Formula	Symmetry	Functional	Remark	Magnetic moment [μ_B/atom]	measured
Fe6GaGe	P4/mmm	r²SCAN	-	1.88	-
WZn3As4	Pmn2_1	r2SCAN+rVV10	-	0.00	-
SrTiTeO5	C2/c	r²SCAN	-	0.00	-
FeCoAl2	I4/mmm	r²SCAN	-	0.00	-
Ti15FeC15N	R-3m	r²SCAN	-	0.00	-
Ni2Rh2O5	Pnma	r2SCAN+U	-	0.00	-
Cu2CoSbO5	Cmmm	r2SCAN+U+rVV10	-	0.00	-
Y3ScSi3	R3c	r²SCAN	-	0.00	-
thallium orthosilicate	I-4	r²SCAN	-	0.00	-
SrHf2CoP4	C2/m	r²SCAN	-	0.00	-
YNb3C3	P4_2/mnm	r²SCAN	-	0.00	-
aluminum nitride	Pm-3n	r²SCAN	-	0.00	-
ordered Ba0.5Ca0.5ZrO3	R3	r²SCAN	-	0.00	-
Tl5Si2	Cmmm	r²SCAN	-	0.00	-
ErHfZnSi2	P4/nmm	r²SCAN	4f moments left out	0.00	-
YMoO3	R3c	r2SCAN+U	-	0.00	-
Zr7B3	Cmcm	r²SCAN	the magnetic order is undecided	0.05	-
YMnFeO4	P2/m	r²SCAN	-	0.00	-
Er3Co4Ga4	I-43m	r²SCAN	4f moments left out	0.00	-
B4CN4	R-3c	r²SCAN	-	0.00	-
cobalt orthogermanate	I-42d	r²SCAN	-	0.00	-
Ni7Fe22O40	P2	r2SCAN+U	-	0.00	-
LiGdHfO4	P4/nmm	r²SCAN	-	0.00	-
Li3BaCuTe3	Pmm2	r2SCAN+rVV10	-	0.00	-
AlHTe	P2_1/c	r2SCAN+rVV10	-	0.00	-
Cs2Fe2HfO3(PO4)2	P321	HSE06	-	0.00	-
rhombohedral molybdenum diboride	-	r²SCAN	-	0.00	-
MnHfO3	P6_3cm	r2SCAN+U	the magnetic order is undecided	0.33	-
La4Co5Ir	C2/m	r²SCAN	-	0.00	-
Zr2InB2	P-6m2	r²SCAN	-	0.00	-
CuAu-type NiPt	-	OFR2	-	0.53	NiPt (disordered, Fm-3m): saturation moment per atom 0.25 μB (disordered, vibrating sample magnetometer)
SrIrO3	Cmcm	r²SCAN	-	0.00	-